Computed values

With r2SCAN with HSE06 band edges, we obtain for a native gallium interstitial in ordered Ga0.75Al0.25N [Cm] (at the allowed chemical potentials that minimize its formation energy) a formation energy with the Fermi level at midgap of 5.94 eV. Calculations on AsSeI [P21/c] with HSE06 + spin-orbit coupling yield a Seebeck coefficient at zero doping and T = 900 K of -468 μV K⁻¹. With r²SCAN, we obtain for the Hf-Nb-Au compound HfNbAu [P4/nmm] an electric field gradient Vzz at Au of -18.6 ×10²¹ V/m², a ηQ(Au) of 0.00, a magnitude of CQ(Au) of 247 MHz and a position of the highest-frequency peak in the gold NQR spectrum of 123 MHz. Calculations on the 193Ir Mössbauer spectrum of Y4Ir2InGe4 [C2/m] with r²SCAN yield a quadrupole splitting (QS) at the Ir site of 2.05 mm/s, an electric field gradient Vzz at Ir of 12.1 ×10²¹ V/m² and a ηQ(Ir) of 0.77. With r²SCAN, we obtain for Ba2PtZn3Ge4 (barium platinum zinc germanide) [P-4m2] an electric field gradient Vzz at Pt of 2.59 ×10²¹ V/m² and a ηQ(Pt) of 0.00. Calculations on the Mn-Rh-Al compound Mn3RhAl4 [P2/m] with r2SCAN + spin-orbit coupling yield an anisotropy constant K of 0.16 MJ/m³ and a magnetocrystalline anisotropy energy of 0.036 meV per magnetic atom. Calculations on Cr2C (chromium carbide) [P-3m1] with r²SCAN (remark: The state that began with all its spins parallel has lost its moments, and lies 56 meV per spin above this order in r2SCAN, which is far less than parallel spins do in the model. So its spins don't follow the model, and none of these values can be relied on) yield a Weiss constant θ of -1170 K. With r2SCAN + spin-orbit coupling, we obtain for the Fe-Pt-Au compound FePt6Au [P4/mmm] an orbital magnetic moment of iron with spins along c of 0.079 Bohr magnetons, an orbital magnetic moment of gold with spins along c of 0.000 Bohr magnetons, a local orbital moment on Fe for spin quantisation along the a axis of 0.068 Bohr magnetons and a local orbital moment on Au for spin quantisation along the a axis of -0.005 Bohr magnetons. With r2SCAN + spin-orbit coupling, we obtain for Gd2GeBr2 [P-3m1] an orbital magnetic moment of gadolinium with spins along [0.13 0.25 1] of 0.010 Bohr magnetons. Calculations on PuCl2F [R3m] with r2SCAN+rVV10 yield a conduction-band effective mass of 45.00 mₑ. Calculations on Cu2CrTe4 [P-42m] with r²SCAN yield a mean spins by Hirshfeld partitioning (Cr) of 2.30 μB. With r2SCAN+rVV10, we obtain for rhombohedral Ge4As2Te7(0001) on top of rhombohedral aluminum fluoride (01-12) an interface dipole (ID) of -0.25 eV. With r²SCAN, we obtain for MgPt6Sb (magnesium platinum antimonide) [Fm-3m] an electric field gradient Vzz at Pt of 20.5 ×10²¹ V/m² and a ηQ(Pt) of 0.54. With HSE06 + spin-orbit coupling, we obtain for α-SnWO4 an electrical conductivity per relaxation time σ/τ of the undoped material at 900 K of 4.5e-05 ×10¹⁸ per Ω m s. With r2SCAN+rVV10, we obtain for Rb2ScNpS4 [P2/m] an electric field gradient Vzz at Sc of 1.03 ×10²¹ V/m², a ηQ(Sc) of 0.35, a magnitude of CQ(Sc) of 5.48 MHz and a position of the highest-frequency peak in the scandium NQR spectrum of 1.16 MHz. Calculations on Cu2CdGeTe3Se [Cm] with r2SCAN+rVV10 yield a Cu root mean square displacement (1D RMSD) at 298 K of 0.136 Å, a Cd root mean square displacement (1D RMSD) at 298 K of 0.135 Å, a Ge root mean square displacement (1D RMSD) at 298 K of 0.102 Å, a Te root mean square displacement (1D RMSD) at 298 K of 0.109 Å and a Se root mean square displacement (1D RMSD) at 298 K of 0.109 Å. Calculations on LaYCu2O2Te2 [P4mm] with r2SCAN + spin-orbit coupling yield an undoped electrical conductivity over relaxation time along the a axis at 600 K of 1.9e-05 ×10¹⁸ per Ω m s and a relaxation-time-normalized electrical conductivity of the undoped crystal parallel to the c axis at 600 K of 1.5e-05 ×10¹⁸ per Ω m s. Calculations on FrCu2Cl6 (francium copper chloride) [C2/m] with r2SCAN+rVV10 shifted to the HSE06 gap yield an α_direct at λ = 589 nm of 27 per μm. Calculations on K2PbHgO4 (potassium lead mercury oxide) [P2/m] with r²SCAN yield an electric field gradient Vzz at Pb of 18.8 ×10²¹ V/m², an electric field gradient Vzz at Hg of 26.8 ×10²¹ V/m², a ηQ(Hg) of 0.06, a magnitude of CQ(Hg) of 251 MHz and a position of the highest-frequency peak in the mercury NQR spectrum of 125 MHz. With r²SCAN, we obtain for the 197Au Mössbauer spectrum of TiPd4Au [Cmme] a quadrupole splitting (QS) at the Au site of -1.91 mm/s, an electric field gradient Vzz at Au of -17.2 ×10²¹ V/m² and a ηQ(Au) of 0.55. Calculations on the Ni-Rh-Cu compound NiRhCu4 [P4/mmm] with r2SCAN + spin-orbit coupling yield an anisotropy constant K of 2.72 MJ/m³, a magnetocrystalline anisotropy energy of 1.2 meV per magnetic atom and a spin magnetization μ₀M of 0.12 T. With r²SCAN, we obtain for YIrB4 (yttrium iridium boride) [Pbam] an electric field gradient Vzz at Ir of 1.45 ×10²¹ V/m², a ηQ(Ir) of 0.53, a magnitude of CQ(Ir) of 28.7 MHz and a position of the highest-frequency peak in the iridium NQR spectrum of 15.0 MHz. Calculations on a native strontium interstitial in Sr2ZrO4 (strontium zirconium oxide) [Pbam] (at the allowed chemical potentials that minimize its formation energy) with r2SCAN with HSE06 band edges (remark: further charges may be stable) yield a formation energy (charge +1, Fermi level at VBM) of -0.34 eV. Calculations on the 193Ir Mössbauer spectrum of Ba2Ni2Ir [R-3m] with r2SCAN+rVV10 yield a quadrupole splitting (QS) at the Ir site of 2.37 mm/s, an electric field gradient Vzz at Ir of 15.4 ×10²¹ V/m² and a ηQ(Ir) of 0.00. Calculations on ZnSbN [Cm] with r2SCAN+rVV10 yield a visible light transmittance of a 10 nm film of 60 %. With r2SCAN+rVV10, we obtain for CsLaHgCl6 (cesium lanthanum mercury chloride) [P-31c] an electric field gradient Vzz at La of 0.156 ×10²¹ V/m². With r²SCAN, we obtain for the Ti-Pt-Au compound Ti2Pt9Au [P4/mmm] an electric field gradient Vzz at Au of 6.10 ×10²¹ V/m² and a ηQ(Au) of 0.00. Calculations on Ti2IrPdCu2Ga2 [P-4m2] with r²SCAN yield a magnitude of CQ(Ir) of 21.7 MHz and a position of the highest-frequency peak in the iridium NQR spectrum of 10.9 MHz. With r2SCAN+rVV10 and r2SCAN, we obtain for Mg2Sn2AsP3 [C2] an effective mass of the hole polaron of 0.53 mₑ. Calculations on I41md TaP(001) on Pmc21 ScAlN2(010) [wurtzite (10-10)] with r2SCAN+rVV10 (remark: this method failed a lab check: work of separation) yield a W_sep of 1.51 J m-2. With r²SCAN, we obtain for the 197Au Mössbauer effect in Mg-Pd-Au compound Mg4Pd5Au [P4/mmm] a quadrupole splitting (QS) at the Au site of 0.18 mm/s, an electric field gradient Vzz at Au of 1.66 ×10²¹ V/m² and a ηQ(Au) of 0.00. With r2SCAN + spin-orbit coupling, we obtain for RbCr3Se3 [P63/m] an orbital magnetic moment of selenium with spins along c of 0.004 Bohr magnetons.